* monoclinic HfO2 (P21/c), Sc on Hf's site next to Ta on Hf's site, charge +1, spin 1/2, about C1 symmetry, nucleus: Hf with 7 O at 2.04 to 2.24 Å, 2.24 Å from the atom with the most spin: r2SCAN on HSE06 geometries ∫(ρ↑ − ρ↓) dV over the atom's Voronoi cell -0.012 electrons